Simulation summary

crystal, space group, case, method, remark, specific ballistic conductance Gb/A along [101̄] at T = 300 K [×10¹⁵ S/m²], specific ballistic conductance Gb/A along [12̄1] at T = 300 K [×10¹⁵ S/m²]
HfN, Fm-3m, "free-standing 1.69 nm thick (111) film, 13 atomic layers, both faces Hf-terminated, in a competing nonmagnetic state", RPBE on rescaled r²SCAN geometries, not checked against measurements; functionals differ widely on its moments; another spin state competes, 0.772, 0.792